## LaZnGa [P6₃/mmc]
DFT (r2SCAN) results
shear modulus: 46.3 GPa
elastic modulus: 112 GPa
Poisson ratio: 0.22
crystallographic density Dx: 6.47 g cm⁻³
bulk modulus under hydrostatic loading: 63.5 GPa
universal anisotropy index A^U: 0.66

## Sc₂AsTe [R3m]
DFT (r2SCAN) results
worst-axis resistivity scaling figure of merit ρ0 × λ: 72.9 ×10⁻¹⁶ Ω m²